Calculated properties

Within HSE, cubic CdCoAl4O8 [F-43m] is found to have a largest spin moment on one atom of 2.703 μB.
Within r²SCAN, tetragonal Ni4Re [I4/m] is found to have a density of 12.51 g/cm³, a mean distance to the nearest neighbour of 2.492 Å, a lattice constant a of 5.621 Å, a lattice constant c of 3.536 Å and a mean distance from the Ni site to its 14 nearest neighbours of 2.657 Å.
C6H4N2O4 [P21/c] was studied in r2SCAN+D3(BJ) (remark: doubtful), where its hole mass (harmonic mean over directions) equals 4.851 m_e.
Within r2SCAN+D3(BJ), monoclinic MgCdSn4O6 [Pm] (+1% isotropic strain within the (001) plane) is found to have a volume of 17.5 Å³/atom.
tetragonal Ta2Ni2AlIn [P-4m2] (in the Ta2Pt2AlIn lattice) was studied in r²SCAN, where its elastic constant C33 equals 169.9 GPa, its elastic constant C44 equals 60.74 GPa, its Poisson's ratio (Hill average) equals 0.194, its longitudinal speed of sound in a polycrystal equals 4.325 km/s, its transverse speed of sound in a polycrystal equals 2.664 km/s and its elastic Debye temperature equals 326.9 K.
cubic RuAg [Pm-3m] was studied in PET-OMAD-S (machine-learned potential), where its volume equals 14.9 Å³/atom.
monoclinic NiCu4Ag2In2 [C2/m] was studied in HSE, where its formation energy equals -0.02 eV/atom.
Cd2Cu4S5Se [P3m1] was studied in WC (remark: doubtful: it includes the strain energy of another functional's geometry), where its formation energy equals -0.21 eV/atom.
Rb2KAs [P63/mmc] was studied in MACE-MPA-0 (machine-learned potential), where its bulk modulus equals 14 GPa.
orthorhombic Lu5BiTe4 [Immm] was studied in PET-OMAD-S (machine-learned potential) (remark: doubtful: it relaxed to a cell whose proportions differ from the given one's by over 8%), where its volume equals 27.5 Å³/atom.
tetragonal MoIrRu3Ni3 [P-4m2] (in the MoIrCo3Ni3 lattice) was studied in DFT-LDA, where its density of states within about 0.2 eV of the Fermi level equals 0.957 states/eV per atom.
Within PBEsol+U, orthorhombic Ti4N3O [Cmmm] is found to have a calculated band gap of 0.00 eV.
triclinic MgCu2In2S5 [P1] (Cm ordering) was studied in PET-OMat-S (machine-learned potential), where its volume equals 22.0 Å³/atom.
monoclinic Pt3Ni4Sn [C2/m] was studied in r²SCAN, where its density of states within about 0.2 eV of the Fermi level equals 1.207 states/eV per atom.
Within r²SCAN, monoclinic SrPb5Te6 [C2/m] (+3% isotropic strain within the (001) plane) is found to have a volume of 36.5 Å³/atom.
IrCu2Ni [I4/mmm] (-2.4% biaxial strain in the (100) plane, other dimensions held) was studied in GGA-PBEsol, where its mean distance to the nearest neighbour equals 2.505 Å, its shortest distance from Cu to its first shell of neighbours equals 2.501 Å and its longest distance from Cu to its first shell of neighbours equals 2.547 Å.